Computed values

crystal & space group & system & theory & thermal expansion anisotropy (α$_{max}$ − α$_{min}$ along the cell axes) from 300 K to 1200 K in MD with a DFT-corrected potential [ppm/°C] & magnitude of the average coefficient of linear thermal expansion between 300 and 1200 K [ppm/°C] \\
\hline
rhombohedral TbCuO$_{2}$ & R$\bar{3}$m & temperature: 1200 & PET-OMat corrected by r2SCAN & 2.5 & 5.3 \\
zircon-type thorium silicate & - & temperature: 1200 & PET-MAD corrected by r2SCAN & 3.1 & 4.5 \\
tetragonal Sm$_{2}$MoSiO$_{8}$ & I$\bar{4}$m2 & temperature: 1200 & PET-OMat corrected by r2SCAN & 9.6 & 5.4 \\